formula; symmetry; case; method; remark; result; experiment
Al4P2AsSb; Cm; (010) surface, 8.1 Å film; r²SCAN+rVV10; -; ionization potential 5.62 eV; -
ordered Sc0.5Al0.5N; P4/mmm; -; DFT (LDA); doubtful: it includes the strain energy of another functional's geometry; enthalpy of mixing ΔH_mix from the Fm-3m end members ScN and AlN 192.1 meV/atom; -
ZrTiS4; P-3m1; As substituting for S (next to 3 Zr), 1 in 16; MACE-MPA-0+D3(BJ) (machine-learned potential); -; substitutional energy 2.13 eV; -
SiGeN2O; P2_1; F_O, dopant: F, 25%; DFT (r2SCAN); -; "total spin magnetic moment of the cell 1 Bohr magnetons; max. atomic spin moment ms 0.348 Bohr magnetons"; -
Si2CGe; Pmn21; (100) surface, 3.4 Å film; DFT-PBE; -; ionization potential 4.85 eV; -
NiPt; R-3m; (10-10) surface plane, 3.9-Å-thick slab; DFT-PBEsol; -; E_surf 2.27 J/m2; -
NaCrSe2; R-3m; -; DFT-PBE; -; max. atomic spin moment ms 3.388 Bohr magnetons; ordered moment = 2.36 μB (for Cr, powder neutron diffraction)
alpha-quartz GeO2; P3221; (0001) surface, 7.7 Å film; DFT-PBE; -; CBM depth below vacuum 5.67 eV; -
CsMoFeP2; I-4m2; (100) surface plane, 7.9-Å-thick slab; DFT-PBE; -; total magnetic moment per atom 0.57 μB per atom; -
In2GaAlN4; Pm; neutral Ga interstitial, 32-atom cell, from the pure elements; DFT-PBE; -; ΔEf 4.91 eV; -
La3Mg; Pm-3m; (111) surface plane, 11.6-Å-thick slab; DFT-PBE; doubtful: it includes the strain energy of another functional's geometry; E_surf 0.74 J/m2; -
HfNiAl; P-62m; -; DFT (LDA); -; D(E) averaged from about 0.4 eV below to about 0.4 eV above EF 0.480 states/eV per atom; -
Li2HOI; Pnma; (001) surface plane, 9.9-Å-thick slab; hybrid DFT (HSE06); -; calculated bandgap energy 4.73 eV; -
1T-VTe2; P-3m1; nanosheet, 2-layer-thick film; PBE+D3(BJ); -; cleavage energy 0.66 J/m2; -
TaMoS3Se; P3m1; neutral Mo-on-Ta antisite, 24-atom cell, from the pure elements; optB88-vdW; doubtful: it includes the strain energy of another functional's geometry; ΔEf 0.56 eV; -
Ir3Rh; I4/mmm; (100) surface plane, 5.7-Å-thick slab; PET-MAD-S 1.6 (machine-learned potential); -; E_surf 2.91 J/m2; -